tetragonal U2Ir2Sn (P4/mbm) was studied in HISS, where its magnetic moment per atom equals 0.87 μB/atom.